Within DFT-r2SCAN, Th at the coincidence interface of Ir(111) with N-terminated TiN(111) (most stable site, one solute atom per 1.02 nm², matched at 16:13 surface cells, rotated by 13.9°, TiN strained by 0.8% and 0.8%) (remark: an idealized interface, with no sites tried inside the TiN) is found to have a shortest Th-N distance from the solute of 2.25 angstrom, a shortest Th-Ir distance from the solute of 2.79 angstrom, a shortest Th-Ti distance from the solute of 3.01 angstrom, a net atomic charge of the Th solute (Bader) of 2.22 e and a thorium solute atomic volume from Voronoi analysis of 18.9 Å3.